Computed values

1. rutile MoO2 in P42/mnm, (101) surface, 5.2 Å film: PBEsol net spin moment 0.00 μB/atom
2. (100)-oriented RuCoNi surface in C2/m, 15.7 Å film: HSE06 net spin moment 1.54 μB/atom
3. Ba2FeSe in P21/m: r2SCAN net spin moment 0.60 μB/atom
4. (101)-oriented ZrMnGe2 surface in P4/nmm, 10.4 Å film: r2SCAN+rVV10 net spin moment 0.89 μB/atom
5. FeMn6Pd in Pmm2: r2SCAN (remark: doubtful) net spin moment 1.40 μB/atom
6. (001)-oriented Rb2MnCu2Te4 surface in C2/m, 9.6 Å film: r2SCAN net spin moment 0.42 μB/atom
7. CsTbS2 in R-3m: HSE06+SOC net spin moment 1.48 μB/atom
8. SrCuMnTe3 in P21/m: r2SCAN+rVV10 net spin moment 0.69 μB/atom